Task: estimate the ωB97X-D3(BJ) result for the gas-phase reaction HF + Si(NH2)3 → H + SiF(NH2)3 (second reactant: a molecular model of a K centre, which is a threefold Si with an unpaired electron; surface modeled: silicon nitride).
Answer: Si-F distance (new bond in the second product) 1.61 Å, Si-F Mayer bond order (new bond in the second product) 1.09 and Hirshfeld charge on the Si in the second product 0.50 e

Q: What does ωB97X-D3(BJ) give for the product complex of the gas-phase reaction MoOF4 + Si(CH3)(OSiH3)3 → MoO(CH3)F3 + SiF(OSiH3)3 (singlet; second reactant: a molecular model of a methyl; surface modeled: a low-k organosilicate)?
A: The Si-F distance (bond that the reaction forms) is 1.62 Å and the Si-F Mayer bond order (bond that the reaction forms) is 0.96.

Task: estimate the ωB97X-D3(BJ) result for the gas-phase transition state leading from WF$_6$ + SiH(NH$_2$)$_3$ to WHF$_5$ + SiF(NH$_2$)$_3$ (singlet path; second reactant: a molecular model of a hydride on nitride; surface modeled: silicon nitride).
Answer: Si-F distance (forming bond) 2.10 Å and Si-F Mayer bond order (forming bond) 0.30

Q: What does ωB97X-D3(BJ) give for the product complex for the gas-phase ligand-exchange reaction IrF$_6$ + SiCl$_4$ → IrClF$_5$ + SiCl$_3$F (quartet state)?
A: The Si-F distance (bond that the reaction forms) is 1.58 Å and the Si-F Mayer bond order (bond that the reaction forms) is 1.16.

Q: What does ωB97X-D3(BJ) give for the product adduct in the gas-phase ligand-exchange reaction of RuF5 with SiH2Cl2 to give RuClF4 and SiH2ClF (quartet spin state)?
A: The Si-F distance (bond that the reaction forms) is 1.66 Å and the Si-F Mayer bond order (bond that the reaction forms) is 0.82.

Q: What does ωB97X-D3(BJ) give for the transition structure for formation of MoClF$_4$ and SiH$_2$ClF via gas-phase ligand exchange of MoF$_5$ with SiH$_2$Cl$_2$ (S = 1/2 pathway)?
A: The Si-F distance (forming bond) is 1.82 Å and the Si-F Mayer bond order (forming bond) is 0.58.

Q: What does ωB97X-D3(BJ) give for the bimolecular gas-phase exchange SiF$_4$ + Zn(C$_2$H$_5$)$_2$ → SiF$_3$CH$_2$CH$_3$ + Zn(C$_2$H$_5$)F?
A: The Si-F distance (reacting bond in the first reactant) is 1.57 Å, the Si-F Mayer bond order (reacting bond in the first reactant) is 1.20, the Hirshfeld charge on the Si in the first reactant is 0.69 e, the Zn-C distance (reacting bond in the second reactant) is 1.96 Å, the Zn-C Mayer bond order (reacting bond in the second reactant) is 0.97 and the Hirshfeld charge on the Zn in the second reactant is 0.48 e.

Task: estimate the PBE0-D3(BJ) result for gaseous SiF3(OH).
Answer: Si-F distance (centre to ligand) 1.572 Å, Si-O distance (centre to ligand) 1.604 Å, intrinsic atomic orbital charge on the central Si 2.08 e and Bader charge on the central Si 3.33 e

Task: estimate the ωB97X-D3(BJ) result for the gas-phase silylation reaction WF$_6$ + Si$_2$H$_6$ → W(SiH$_3$)F$_5$ + SiH$_3$F.
Answer: Si-F distance (new bond in the second product) 1.61 Å, Si-F Mayer bond order (new bond in the second product) 1.06 and Hirshfeld charge on the Si in the second product 0.43 e

Q: What does ωB97X-D3(BJ) give for the gas-phase abstraction IrF6 + SiCl3 → IrF5 + SiCl3F?
A: The Si-F distance (new bond in the second product) is 1.58 Å, the Si-F Mayer bond order (new bond in the second product) is 1.18 and the Hirshfeld charge on the Si in the second product is 0.42 e.